Q: What does PBEsol on HSE06 geometries give for the Mg_Si–Cuᵢ center in quartz (SiO₂) [P3₂21, No. 154] (charge +2, spin 3/2, about C1 symmetry, nucleus: Cu with 3 O at 1.85 to 1.94 Å, part of the defect, 3.95 Å from the atom with the most spin) (remark: transition-metal guests' couplings missed their lab check; the orbital term is left out, and may be large)?
A: The anisotropic part (A∥ − A_iso)/2 of the ⁶³Cu hyperfine interaction is -69.6 MHz.